DFT results

Compound  Case  Theory  Remark  Result
α-cristobalite SiO2(101) with 4.9 single silanols per nm²  band of the antisymmetric deformation of CH3 bonded to O (6 modes per cell) at the reacting site after the step O-H* + Hf(OMe)4 → O-Hf(OMe)3* + MeOH, 1.6 nm² cell  GGA-PBEsol  not checked against measurements; the product may have lower forms; rough, from few k-points  infrared intensity (per cell, summed over both in-plane directions) 32 km/mol
Si(001)-(2×1):H surface (termination intact outside the sites involved)  band of the rock of SiH3 bonded to Ge (2 modes per cell) at the reacting site after the step Si2H6(g) → SiH3* + SiH3* (at neighbouring atoms of two dimers in one row (bare Si and bare Ge)), cell area 2.4 nm²  rev-vdW-DF2  not checked against measurements; the product may have lower forms  infrared intensity (per cell, field normal to the surface) 0.3 km/mol